Sn diffusion along the coincidence interface of Ir(111) with Ti-terminated TiN(111), matched at 16:13 surface cells, rotated by 13.9°, TiN strained by 0.8% and 0.8% by RPBE (remark: the same calculation in r2SCAN missed its lab check; an idealized interface; metastable, as the host can rebuild around the defect) → energy of the Sn–vacancy pair on the Ir lattice sites above the Sn ground-state configuration there 0.85 eV